Simulation summary

| Crystal | Case | Theory | Remark | ε(0/-2) − E_VBM of bixbyite In2O3 [eV] | Transition level below conduction band of bixbyite In2O3 (0/-2) [eV] | ε(0/-2) − E_VBM, a-Al2O3 [eV] | E_CBM(a-Al2O3) − ε(0/-2) [eV] |
|---|---|---|---|---|---|---|---|
| interstitial O near the interface of amorphous Al2O3 on bixbyite In2O3(001) | 0.0 Å into the amorphous Al2O3 from interface 2, bonded to 2 Al + 1 O at charge +2, bonded to 4 In at charge -2 | hybrid DFT (HSE06) | one site in one model; one charge is only metastable; the defect moves or rebonds away from this site; this method missed its lab check | 2.64 | -0.04 | 2.18 | 3.26 |